Formula  Symmetry  System  Method  Remark  Result
CSbV2  P63/mmc  (0001)-plane biaxial strain: +4.5%, cell clamped out of plane  r2SCAN meta-GGA  -  average DOS within approximately ±0.2 eV of the Fermi level 0.900 states/eV per atom; strain-induced change in total energy 61.51 meV per atom; half-trace of the in-plane stress tensor (compression negative) 14.66 GPa
In3P2Sb  I4/mmm  -  r²SCAN+SOC  -  average DOS within approximately ±0.2 eV of the Fermi level 0.490 states/eV per atom
Mg6PtRh2  P-3m1  (0001) biaxial strain, ε = -1%  DFT (PBEsol)  -  average DOS within approximately ±0.2 eV of the Fermi level 0.291 states/eV per atom; strain-induced change in total energy 2.125 meV per atom; half-trace of the in-plane stress tensor (compression negative) -2.084 GPa
Ti4AlC2O  P-6m2  on the lattice of Ti4GaC2O  HSE06 hybrid DFT  -  average DOS within approximately ±0.2 eV of the Fermi level 0.264 states/eV per atom; arithmetic mean of the Voigt and Reuss shear moduli 150.4 GPa; Young's modulus (Voigt–Reuss–Hill average) 358.4 GPa; elastic constant C11 410.6 GPa; elastic constant C12 79.65 GPa; elastic constant C13 92.32 GPa
LaPb2PtSi  I4mm  uniaxial strain ε = -2.4% along [110]  DFT (PBEsol)  -  average DOS within approximately ±0.2 eV of the Fermi level 0.341 states/eV per atom; strain-induced change in total energy 3.578 meV per atom; σ (uniaxial, tension positive) -2.045 GPa
CoPt2Si3Ti3  P3m1  (0001) biaxial strain, ε = -2%  OFR2  -  average DOS within approximately ±0.2 eV of the Fermi level 0.497 states/eV per atom
AgAu4Hf  C2/m  -  vdW-DF-cx  -  average DOS within approximately ±0.2 eV of the Fermi level 0.427 states/eV per atom
AuScSn5  P4/mmm  lattice parameters set to ScAuIn5 values  HSE06 hybrid DFT  doubtful  average DOS within approximately ±0.2 eV of the Fermi level 0.518 states/eV per atom
La4GeTeSe2  I4/mmm  on the lattice of La4SnTeSe2  HSE06 hybrid DFT  -  average DOS within approximately ±0.2 eV of the Fermi level 0.329 states/eV per atom
C4SiTa2Zr  P3m1  -  DFT (PBEsol)  -  average DOS within approximately ±0.2 eV of the Fermi level 0.598 states/eV per atom; arithmetic mean of the Voigt and Reuss shear moduli 57.16 GPa; Young's modulus (Voigt–Reuss–Hill average) 155.8 GPa; elastic constant C11 293.3 GPa; elastic constant C12 126.3 GPa; elastic constant C13 154.4 GPa
tantalum carbide  P-62m  -  SCAN  -  average DOS within approximately ±0.2 eV of the Fermi level 0.598 states/eV per atom
Sc3CoAg2  P4/mmm  -  DFT (PBEsol)  -  average DOS within approximately ±0.2 eV of the Fermi level 0.822 states/eV per atom; spin polarization around the Fermi energy 2.24 %; largest on-site spin moment 0.641 μ_B; MAE per atom (> 0 for easy axis) 0.007 meV per atom; uniaxial magnetocrystalline anisotropy constant K_u (positive for easy axis) 0.061 MJ/m³; local orbital moment on the most magnetic species 0.038 μ_B
NSnTi2  P63/mmc  (0001) biaxial strain, ε = -1%  AM05  -  average DOS within approximately ±0.2 eV of the Fermi level 0.745 states/eV per atom
CuSb  P21/m  under 8 GPa  rMS-RPBEl  -  average DOS within approximately ±0.2 eV of the Fermi level 0.376 states/eV per atom; average Fermi velocity 10.26 10⁵ m/s
Hg2Mg2S5Sn  R3m  under 12 GPa  BEEF-vdW  -  average DOS within approximately ±0.2 eV of the Fermi level 0.143 states/eV per atom
Pu4As3P  Pm-3m  -  MGGAC  -  average DOS within approximately ±0.2 eV of the Fermi level 1.218 states/eV per atom; spin polarization around the Fermi energy 87.32 %; largest on-site spin moment 4.978 μ_B